Calculated properties

crystal  space group  system  theory  remark  result
FePd2Cu  P4/mmm, No. 123  +0.75% uniaxial strain along [001]  r²SCAN  -  volume 13.5 A^3/atom
Hg4Cu  I4/mmm, No. 139  -  r²SCAN  without LO-TO splitting  highest Γ-point phonon frequency 123 cm⁻¹
SnSi2  Imm2, No. 44  -  HSE  -  calculated minimum direct energy gap 1.203 eV
Ti6IrBi  Pm-3, No. 200  +1% biaxial strain in the (001) plane  HSE  -  mean density of states in a window of roughly ±0.2 eV centred on EF 0.435 states/eV per atom; E_strain 2.919 meV/atom; average in-plane normal stress (+ tensile, − compressive) 2.777 GPa
CaP3  C2/m  -  GGA-PBEsol  -  frequency of the lowest Γ-point optical mode (negative values denote imaginary frequencies) 56.48 cm⁻¹
HfTa2NbC4  P4/mmm  -  GGA-PBEsol  -  frequency of the lowest Γ-point optical mode (negative values denote imaginary frequencies) 117.2 cm⁻¹
Ti2VGeSi5  C2  -  PET-MAD-S 1.6 (machine-learned potential)  -  ΔEf -0.44 eV/atom
Cu3Al  I4/mmm, No. 139  -  vdW-DF3-opt2  -  mean density of states in a window of roughly ±0.2 eV centred on EF 0.312 states/eV per atom; average Fermi velocity 9.691 10⁵ m/s
Na2SrAsF  P4/mmm, No. 123  -  DFT-LDA  -  directionally averaged hole effective mass (harmonic mean) 0.290 m0; G_VRH 33.85 GPa; polycrystalline Young's modulus (Hill) 81.55 GPa; C11 105.0 GPa; C12 23.49 GPa
Mg2GeSiN4  I-4, No. 82  -  GW (G0W0 from HSE06)  -  calculated minimum direct energy gap 5.382 eV
MnCo3Se4  P-43m, No. 215  -  HSE  doubtful  volume 24.4 A^3/atom
AuPt2  C2/m, No. 12  -  HSE12s  -  volume 16.0 A^3/atom